DFT results

| Compound | Space group | Case | Theory | Remark | Average DOS within approximately ±0.2 eV of the Fermi level [states/eV per atom] |
|---|---|---|---|---|---|
| tetragonal TiMoRu2 | P4/mmm, No. 123 | (100) in-plane biaxial strain of -0.8% | TPSS | doubtful: the average over energy may be far from the value at the Fermi level itself, and can even change the other way | 0.741 |